First-principles data

When an O vacancy with an extra NH near the interface between amorphous InGaZnO<sub>4</sub> and its amorphous SiO<sub>2</sub> overlayer (structural model 2) (0.5 Å into the amorphous InGaZnO4 from interface 2) is calculated with hybrid DFT (HSE06) (remark: one site in one model; not checked against measurements), the binding energy with respect to a gas-phase NH radical, positive when bound, with charge q = 0 before and after is 5.73 eV.